Computed values

1. monoclinic CdZn3STe3 (Cm): MACE-MPA-0+D3(BJ) (machine-learned potential) volume 27.7 Å³/atom
2. cubic Ta3Zn2N(001) slab (P4_132), film thickness 6.9 Å: WC work function 4.08 eV
3. tetragonal CuBS2 (I-42d), tin on the boron site, 1 out of 8: r2SCAN lattice constant a 5.045 Å, lattice constant c 9.441 Å, mean distance from the doped site to its 4 nearest neighbours 2.488 Å, change in volume per atom 6.703 %
4. triclinic Pt2Au2Cu3 (P-1): PBEsol density of states within about 0.4 eV of the Fermi level 0.444 states/eV per atom
5. BaVNiAsP (C2221): r2SCAN volume 20.4 Å³/atom
6. Y6GaAs2 (P-62m), (10-10) surface, 13.6 Å film: PET-MAD-S 1.6 (machine-learned potential) surface energy 0.83 J/m2
7. monoclinic SrAg3Ga2(100) slab (C2/m), film thickness 14.8 Å: HSEsol work function 3.32 eV
8. tetragonal Ti2Ni(100) slab (I4/mcm), film thickness 11.9 Å: r2SCAN mean distance to the nearest neighbour 2.485 Å, distance between the film's outermost nuclei 10.47 Å, shortest distance between two atoms 2.396 Å
9. LiCaSb (Pnma): LDA computed smallest direct gap 0.425 eV
10. hexagonal ZrPdAg(11-20) slab (P6_3/mmc), film thickness 9.4 Å: HSE03 (remark: doubtful: it includes the strain energy of another functional's geometry) surface energy 1.42 J/m2
11. triclinic Rb4CuSi2O7 (P-1): HSE06 computed widest gap near the Fermi level 3.675 eV, computed gap between filled and empty levels 3.675 eV, largest spin moment on one atom 0.689 μB
12. monoclinic AlInB6N6P2 (C2): r2SCAN+D3(BJ) (remark: doubtful) hole mass (harmonic mean over directions) 2.277 m_e